First-principles data

DFT-PBEsol predicts that SnPb2MgSe4 (C2/m) (2 GPa) has an atomic volume of 25.1 Å³/atom.